DFT results

transition-state theory on RPBE//r2SCAN+rVV10 run on (100) face of germanium in the 2×1 reconstruction, with each dimer passivated by one SH and one H and SH confined to one side of the row, etch step (*Ge)2(*GeH)Ge(SH) + HBr(g) → (*Ge)2(*GeH)GeBr + H2S(g) (HBr replacing SH), at the Ge initially bonded to S at 2.27 Å and to Ge at 2.45, 2.46 and 2.51 Å, breaking its 2.27 Å bond, 1.28 nm² cell (remark: r2SCAN+rVV10 missed its lab check on barriers) finished: log10(r/s⁻¹) for barrier crossing per vacant site from the gas at 1 Torr and 25 °C = -12.7, log10(r/s⁻¹) for barrier crossing per vacant site from the gas at 1 Torr and 250 °C = -6.3, log10(r/s⁻¹) for barrier crossing per vacant site from the gas at 1 Torr and 600 °C = -2.9
transition-state theory on HSE06-D3(BJ)//r2SCAN+rVV10 run on am-SiO₂ with 4.1 F per nm² of surface, ligand transfer F* + SiHCl(CH3)2 → H* + SiFCl(CH3)2, which hands H to a top Si atom (originally bonded to 3 O and 1 F), 1.45 nm² surface cell (remark: r2SCAN+rVV10 missed its lab check on barriers; one patch of a glass that a learned potential made; the surface is metastable, as it has a lower form) finished: log10(rate/s⁻¹) per free site, from the gas at 1 Torr and 150 °C = -16.3, log10(rate/s⁻¹) per free site, from the gas at 1 Torr and 250 °C = -13.1, log10(rate/s⁻¹) per free site, from the gas at 1 Torr and 350 °C = -10.9, log10 of the first-order rate constant in s⁻¹ for reaction of the adsorbed reactant at 150 °C = -10.4, log10 of the first-order rate constant in s⁻¹ for reaction of the adsorbed reactant at 250 °C = -6.1, log10 of the first-order rate constant in s⁻¹ for reaction of the adsorbed reactant at 350 °C = -3.2